Calculated properties

ScAgSr4Te2O12 (P-1) was studied in HSE06, where its theoretical band gap equals 3.13 eV. A (111)-oriented surface of half-Heusler PtMgSb (slab: large) was studied in BEEF-vdW, on RPBE's structures, where its ΔE_ads of Cl* (DFT, BEEF-vdW) equals -1.80 eV. Within r2SCAN, BiGa2ZnRh4 (I4/mmm) is found to have a mean atomic volume of 16.7 A^3/atom. Within vdW-DF3-opt2, W18RuS35 (P3m1) (remark: the magnetic order is undecided) is found to have a net magnetization of 0.04 Bohr magnetons per atom. A (100)-oriented surface of Co2CeP2 (P4/nmm) was studied in RPBE, where its H adsorption energy (RPBE) equals -0.58 eV. Within PBEsol, a (150)-oriented surface of AuNb2N (Cmcm) is found to have an E_surf of 1.88 J/m^2. Within HSE06, ZnCu16Gd7O32 (P1) (remark: the magnetic order is undecided) is found to have a net magnetization of 1.00 Bohr magnetons per atom. A (100)-oriented surface of ZnNiLi2Sb2 (Pna21) was studied in RPBE, where its H adsorption energy (RPBE) equals -0.06 eV. Within r2SCAN, a (114)-oriented surface of CuLaSb2 (I4/mmm) is found to have an E_surf of 0.79 J/m^2. Be2PoTe (P-4m2) was studied in HSE06, where its theoretical E_g^dir equals 2.36 eV, its theoretical band gap with SOC equals 1.41 eV, its theoretical density equals 6.25 g/cc and its energy relative to competing phases equals 6 meV atom⁻¹. Within r2SCAN, Rh5Si4 (P21/m) is found to have a net magnetization of 0.00 Bohr magnetons per atom. GeSi2O6 (C2) was studied in r2SCAN, where its E_ST (hole) equals 0.76 eV, its hole polaron level above the VBM equals 2.13 eV and its energy level above the VBM of a hole self-trapped on O equals 2.13 eV. The (11-20) surface of Ba3GeO4 (R3m) was studied in RPBE, where its O adsorption energy (RPBE) equals -0.64 eV. Within G0W0 from r2SCAN, Er2SrTe4 (R-3m) (start: r²SCAN) (remark: 4f levels left out) is found to have a smallest direct energy gap from single-shot GW with r²SCAN orbitals and eigenvalues of 2.83 eV and an offset of the smallest direct gap above the band gap in G0W0 starting from r2SCAN of 0.68 eV. Within HSE06, PbFCl-type lead fluoroiodide is found to have a theoretical band gap of 2.63 eV. Within r2SCAN, GaRhMg2 (Fm-3m) is found to have a formation energy from the elements of -0.33 eV atom⁻¹. CsLi17Nb18O36 (Pm) was studied in r2SCAN, where its net magnetization equals 0.00 Bohr magnetons per atom. When MgSiO3 (Pbca) is measured, the formation enthalpy is -1548.9 kJ/mol (enstatite, 298 K). enstatite (magnesium metasilicate) was studied in r2SCAN, where its formation energy from the elements equals -3.07 eV atom⁻¹. AcSmO2I2 (Pmma) was studied in DD-r2SCANH (remark: 4f levels left out), where its bandgap difference (lowest direct − fundamental, DD-r2SCANH) equals 0.00 eV. Within HSEsol, Mo3Na3Sb2As (P21/m) is found to have a theoretical band gap of 0.23 eV. A (10-14)-oriented surface of HfLuC2 (R-3m) (slab: large) was studied in r2SCAN, where its hydrogen adsorption energy calculated with the r²SCAN functional equals -1.43 eV, its chlorine adsorption energy calculated with the r²SCAN functional equals -1.15 eV and its difference in adsorption energies (H minus Cl) at the r²SCAN level equals -0.28 eV. Within PBEsol, InZr2C MAX phase is found to have a shear modulus of elasticity of 89 GPa and an E of 217 GPa. In2Sc2Bi2S9 (P21/m) was studied in r2SCAN+rVV10, where its formation energy from the elements equals -1.13 eV atom⁻¹. A (001)-oriented surface of Al3CuLa (P4/nmm) was studied in r2SCAN, where its E_surf equals 0.61 J/m^2. A (112)-oriented surface of zirconium diantimonide (ZrSb2) (I4/mcm) was studied in PBEsol, where its WF equals 4.32 eV. Ag15Pt2Ir15S32 (P2/m) was studied in r2SCAN, where its theoretical density equals 7.86 g/cc, its energy relative to competing phases equals 17 meV atom⁻¹ and its cohesion energy equals 4.38 eV atom⁻¹. Ca substituting for Y in IrY14Na2O14I14Br5 (P-1) was studied in the study of a defect (r2SCAN, against HSE06's band edges, with one trapped carrier's self-interaction removed), where its defect formation energy E_f (E_F at midgap, most favorable chemical potentials) equals -0.37 eV. Li4Pr4OsMo7O32 (P1) was studied in r2SCANh (remark: 4f moments left out; the magnetic order is undecided), where its highest magnetic moment on any atom equals 0.73 μB and its magnetization equals 0.04 T. Within r2SCAN+rVV10, Nd18K2Te21 (P-62m) (remark: 4f moments left out) is found to have a net magnetization of 0.00 Bohr magnetons per atom. A (331)-oriented surface of AlCuNi2 (Fm-3m) was studied in r2SCAN, where its WF equals 4.68 eV. Within r2SCAN, a (110)-oriented surface of ZrAgYF8 (C2/c) is found to have an E_vac − E_VBM of 7.39 eV. Within r2SCAN, NaNb9C6S6 (P31m) is found to have a formation energy from the elements of -0.94 eV atom⁻¹.